Simulation summary

When Pd at the In position in Al3 In1 P4 (space group P-43m) (alloy with an ordered atomic arrangement) is calculated with DFT-HSE06, the nearest-neighbour distance d_NN of Pd (neighbour: P), charge +1 is 2.34 Å, the Δr(Pd) from the lattice site, q = +1 is 0.16 Å, the nearest-neighbour distance d_NN of Pd (neighbour: P), charge 0 is 2.39 Å, the Δr(Pd) from the lattice site, q = 0 is 0.01 Å, the nearest-neighbour distance d_NN of Pd (neighbour: P), charge -1 is 2.38 Å and the Δr(Pd) from the lattice site, q = -1 is 0.14 Å.

We ran binary-encounter-Bethe (BEB) theory on G0W0 levels//ωB97X-D3(BJ) on gaseous PH2(hmds) (name: (bis(trimethylsilyl)amino)phosphine) (remark: this method missed its lab check) and found that its peak electron-impact TICS is 32.9 Å².

We ran DFT-HSE06 on Sc at the Zr position next to Ga at the Zr position in monoclinic zirconia (charge -1, spin 1/2, about C1 symmetry, nucleus: Zr with 7 O at 2.05 to 2.29 Å, 4.75 Å from the atom with the most spin) (remark: this charge is never the stable one; the isotropic part is numerically unsure by about 3 MHz; the isotropic part lacks core polarization) and found that its ⁹¹Zr principal hyperfine coupling constant of smallest magnitude is -0.04 MHz, its A(⁹¹Zr) principal value (middle in magnitude) is -0.10 MHz and its largest-magnitude principal value of the ⁹¹Zr hyperfine tensor is -1.85 MHz.

When an AbA CaC AcA-stacked MoSe2/MoSe2/WSe2 heterotrilayer (bottom layer first) (site letters run upward, cations lowercase and anions uppercase, layers constrained to equal in-plane lattice constants) is calculated with optB86b-vdW (remark: not checked against measurements; sensitive to the choice of valence shells), the interlayer binding energy per interface is 25.17 meV/Å^2.

When C2H6 adsorbed on monolayer WS2 (freestanding) (molecularly adsorbed at 0.72 per nm²) is calculated with r2SCAN+rVV10, the net Bader charge of the adsorbate is -0.01 e and the adsorption-induced vacuum level shift is -0.03 eV.

We ran DFT-HSE06 on Hf at the Al position in rhombohedral lanthanum aluminate (space group R-3c) (most stable configuration of each charge state) (remark: rough, as the host's stress is far from linear; it may have changed its form; not checked against measurements) and found that its change in defect formation energy at -2% biaxial strain in the (001) plane for charge state +1, with the Fermi level at the VBM is 661 meV.

We ran LAK on r2SCAN geometries on heavily doped ZnSe (F-43m) with 3.12% substitution of Se by Br ([Br] = 6.9×10²⁰ cm⁻³) (periodically doped with neutral impurities, r2SCAN cell parameters from before doping, excluding SOC) (remark: not checked against measurements) and found that its free-electron-to-donor ratio n/N_D is 1.

When inward diffusion of O at the Sc-terminated ScSi(010) surface (axes c < a < b, 1.7 O atoms/nm², from its most stable site on the surface to that up to 2.15 Å deep) is calculated with rev-vdW-DF2 + harmonic transition-state theory (remark: not checked against measurements; run without spin, though it may be magnetic), the lg(k/s⁻¹) at 200 °C is -11.0, the lg(k/s⁻¹) at 300 °C is -6.9 and the lg(k/s⁻¹) at 400 °C is -4.0.